DFT results

- H2MnPCO6 (C2/m, #12), germanium atom occupying a phosphorus lattice site, 1/4 substitution: r²SCAN (remark: doubtful) ΔE_sub 3.34 eV
- (10-10)-oriented Hf2N surface (P-3m1, #164), 11.1 Å thick: GGA-PBEsol E_surf 2.76 J/m2
- (100)-oriented Mg2ZrRh surface (I4/mmm, #139), 8.6 Å thick: HSE theoretical bandgap 0.00 eV
- Ru7CoAl8 (Cmmm), neutral Al vacancy (next to 8 Ru), 32-atom cell: HISS D(E) averaged from about 0.4 eV below to about 0.4 eV above EF 0.496 states/eV per atom
- calcite-type FeBO3 (R-3c), Mn substituting for Fe, 1 in 8: AM05 (remark: doubtful: it includes the strain energy of another functional's geometry) ΔE_sub -1.09 eV
- Ba6O5F (C2/m, #12), phosphorus atom occupying an oxygen lattice site (site 2 of 3), 1/15 substitution: HSE ΔE_sub 3.14 eV
- (100)-oriented LaY4P5 surface (Immm, #71), 8.0 Å thick: GGA-PBEsol E_surf 1.50 J/m2
- RuIr3 (P-6m2, #187), palladium atom occupying an iridium lattice site (next to 12 Ir), 1/27 substitution: HSE (remark: doubtful: it includes the strain energy of another functional's geometry) ΔE_sub 0.36 eV
- RuO2 (Pa-3, #205), platinum atom occupying a ruthenium lattice site, 1/8 substitution: PET-MAD-S 1.6 (machine-learned potential) ΔE_sub 1.73 eV
- Y3PtZn3Si2 (P-62m), (10-10) surface, 17.6 Å film: DFT-LDA work function 3.25 eV
- Mg2Ir2Si (C2/m, #12): GGA-PBEsol D(E) averaged from about 0.4 eV below to about 0.4 eV above EF 0.419 states/eV per atom
- YScB4 (P6/mmm), Hf substituting for Y, 1 in 9: HSE D(E) averaged from about 0.4 eV below to about 0.4 eV above EF 0.233 states/eV per atom
- (010)-oriented ZnAl3 surface (C2/m, #12), 5.6 Å thick: DFT-LDA D(E) averaged from about 0.2 eV below to about 0.2 eV above EF 0.460 states/eV per atom
- (100)-oriented HgZn2S3 surface (Imm2, #44), 7.8 Å thick: DFT-LDA ionization energy 6.18 eV
- CuAsTe3 (Cmc21, #36): MACE-MPA-0 (machine-learned potential) (remark: without LO-TO splitting) maximum zone-center phonon frequency (no LO-TO splitting) 159 cm-1
- NaAg2BiBr6 (R3, #146), zinc atom occupying a sodium lattice site, 1/4 substitution: r2SCAN+D3(BJ)-ATM ΔE_sub 3.27 eV